DFT results

MoSi2-type FeAl2 in I4/mmm, double counting: fixed, kelvin: 600, wavelength: 633 | r2SCAN+DMFT at 600 K with a fixed double counting, paramagnetic, from the conductivity under 0.5 eV | plasma energy ħω_p from σ1(ω) below 0.5 eV in dynamical mean-field theory 0.86 eV
Fe3CoAl4 in P4/mmm, double counting: fixed, kelvin: 600, wavelength: 633 | r2SCAN+DMFT at 600 K with a fixed double counting, paramagnetic, from the conductivity under 0.5 eV | plasma energy ħω_p from σ1(ω) below 0.5 eV in dynamical mean-field theory 3.97 eV
ThFeAl4 in Cmcm, double counting: fixed, kelvin: 600, wavelength: 633 | r2SCAN+DMFT at 600 K with a fixed double counting, paramagnetic, from the conductivity under 0.5 eV | plasma energy ħω_p from σ1(ω) below 0.5 eV in dynamical mean-field theory 4.33 eV